Computed values

Al3Ga2P5 (1 0 0) surface in C2, 17.3 Å film by TASK -> calculated Eg 1.25 eV
Sr2PtNi3Sb4 in P-4m2, neutral Sb vacancy (site 1 of 3), 30-atom cell, from the pure elements by HSE06 (remark: doubtful: it includes the strain energy of another functional's geometry) -> defect formation energy 1.44 eV
Cd4Hg2S5Se in P3m1, Bi substituting for Hg (next to 1 S and 3 Se), 1 in 6 by LDA (remark: doubtful) -> substitution energy 1.18 eV
PbBeSb2 in I-42d by LDA -> density of states N(E) averaged over approximately EF ± 0.4 eV 0.183 states/eV per atom
Ta2NbTi2C5 in R-3m, neutral vacancy on the Ta sublattice, 40-atom cell, from the pure elements by r²SCAN+SOC -> defect formation energy 5.65 eV
CoCuInBi in Pmc21, (010) surface, 5.5 Å film by PBEsol -> net magnetic moment μ 0.16 μ_B/atom
TiFe2Rh in F-43m by r2SCAN (remark: doubtful) -> density of states N(E) averaged over approximately EF ± 0.2 eV 0.385 states/eV per atom, mean magnitude of the group velocity on the Fermi surface 3.304 10⁵ m/s, spin polarisation of the electronic states near the Fermi level 14.44 %, maximum local spin moment 3.079 μ_B
Bi2Al4O9 in Pbam, In substituting for Al (6-fold site), 1 in 8 by LDA (remark: doubtful: it includes the strain energy of another functional's geometry) -> substitution energy 4.75 eV
Zn3S2Te in Imm2, neutral vacancy on the Zn sublattice (next to 3 S and 1 Te), 30-atom cell by r2SCAN (remark: doubtful) -> total spin moment ms of the cell 0.486 μ_B, maximum local spin moment 0.090 μ_B
Al2SbAs in Cmmm by HSE06 -> V/N 27.3 Å³/atom
PdP2S6 in C2, two-dimensional structure, 3 layers by rVV10 -> cleavage energy 0.35 J/m²
SrS2O6, Cl atom occupying a S lattice site in a sheet, 25% Cl by HLE16 -> total spin moment ms of the cell 1 μ_B, maximum local spin moment 0.230 μ_B